Simulation summary

bare Al(111), W atom (in Cl3W; bonded to 3 Cl, and to 6 Al of the surface) of the adsorbed product of the step WCl4* → WCl3* + Cl* (earlier: WCl5 dissociates at its bond to Cl), coverage 0.91 per nm²
functional: r2SCAN ΔSCF on r2SCAN+rVV10 geometries
remark: its lab check passed, but had no case like this; its calibration, in a metal, may not carry over; the product may have lower forms; less sure for a transition metal in a compound
EB(W 4f7/2) (EF = 0, calibrated to one experimental line): 30.73 eV

bare W(110) surface, surface W atom (bonded to 10 W, and to Si of the adsorbate; level with the adsorbate-free surface's top heavy atom) beside the adsorbed product of the step SiCl4 → SiCl3* + Cl*, coverage 0.88 per nm²
functional: PBEsol ΔSCF on r2SCAN+rVV10 geometries
remark: its lab check passed, but had no case like this; the product may have lower forms
EB(W 4f7/2) (EF = 0, calibrated to one experimental line): 30.91 eV
ΔBE(W 4f7/2) vs. the substrate peak: -0.48 eV

AlN(0001) with a 3:4 ratio of adsorbed F to top-layer Al, W atom (bonded to 6 F, and to F of the surface) of intact adsorbed WF6, coverage 1.00 per nm²
functional: HSE06 ΔSCF on r2SCAN+rVV10 geometries
remark: its lab check passed, but had no case like this; the slab has an unscreened polarization field; the slab's own field lowers the top's lines by roughly 0.55 eV against the substrate's; its calibration, in a metal, may not carry over; a bond of the surface opens; less sure, as electrons probably drifted into a level that the hole pulls down; functionals disagree widely; less sure for a transition metal in a compound
W 4f7/2 core-level binding energy (CLBE, from the surface's pre-adsorption vacuum level, aligned to one measured peak): 45.60 eV

amorphous SiO2 between W(110) electrodes with 1.8 more O per nm², W atom (bonded to 2 O at 2.10 to 2.18 Å and 8 W at 2.66 to 3.21 Å; bonded to the added O; in the electrode's outer plane) at interstitial O (1.2 Å outside the electrode's outer plane) in a stack
functional: r2SCAN ΔSCF
remark: atoms' shifts narrowly missed their lab check; one small model of the interface; the stack has a lower, rebuilt form
W 4f7/2 core-electron binding energy (CEBE) from the Fermi level, with one-line calibration to experiment: 31.45 eV
W 4f core-level shift relative to the mean binding energy inside the defect-free electrode: 0.34 eV

hydroxylated (0001) surface of hexagonal La2O3 with 10.0 OH groups per nm², W atom (in F5W; bonded to 5 F, and to 2 O of the surface) of the adsorbed product of the step O-H* + WF6 → O-WF5* + HF, coverage 0.83 per nm²
functional: r2SCAN ΔSCF on r2SCAN+rVV10 geometries
remark: its lab check passed, but had no case like this; one of several forms of this termination; the surface is metastable, as it has a lower form; its calibration, in a metal, may not carry over; the product may have lower forms; a little less sure, as it converged slowly; less sure for a transition metal in a compound
W 4f7/2 core-level binding energy (CLBE, from the surface's pre-adsorption vacuum level, aligned to one measured peak): 39.63 eV

bare Co(0001) surface, W atom (bonded to 6 F, and to Co of the surface) of intact adsorbed WF6, coverage 1.19 per nm²
functional: RPBE ΔSCF on r2SCAN+rVV10 geometries
remark: its lab check passed, but had no case like this; partly dissociated, with a bond stretched by over 18%; its calibration, in a metal, may not carry over; about the mean of a spin-split line; less sure for a transition metal in a compound
EB(W 4f7/2) (EF = 0, calibrated to one experimental line): 33.90 eV